Relaxed structures from a DFT study of gaseous Co(CO)2(NO)(PH3); name: dicarbonyl(nitrosyl)(phosphine)cobalt

They can include metastable forms and fragments. An ion may have rearranged or come apart. Learned potentials proposed many of the starting structures.

The cation of Co(CO)2(NO)(PH3) (2 C, 1 Co, 3 H, 1 N, 3 O and 1 P atoms, charge +1, doublet), relaxed in ωB97X-D3(BJ):
11
pbc="F F F"
Co -0.344 0.374 0.326
C -1.556 -1.136 -0.006
O -2.207 -2.019 -0.235
C -0.716 1.376 -1.289
O -0.946 1.957 -2.221
N -1.104 1.066 1.816
O -1.786 1.657 2.498
P 1.732 -0.617 -0.128
H 1.859 -1.358 -1.313
H 2.837 0.24 -0.251
H 2.232 -1.54 0.804

The anion of Co(CO)2(NO)(PH3) (2 C, 1 Co, 3 H, 1 N, 3 O and 1 P atoms, charge -1, doublet), relaxed in ωB97X-D3(BJ):
11
pbc="F F F"
Co -0.53 0.151 0.154
C -1.566 -1.124 -0.461
O -2.264 -1.957 -0.864
C -0.969 1.514 -0.859
O -1.279 2.41 -1.525
N -0.53 0.471 1.924
O -1.15 0.855 2.876
P 1.524 -0.425 -0.208
H 1.875 -1.671 -0.794
H 2.386 0.31 -1.066
H 2.504 -0.534 0.823
